Calculated properties

1. Ag2FeCuP2O8 (space group No. 81), under uniaxial strain of +3% in the [001] direction: revPBE0 (remark: doubtful: it relaxed to a cell whose proportions differ from the given one's by over 8%) average volume per atom 15 A^3/atom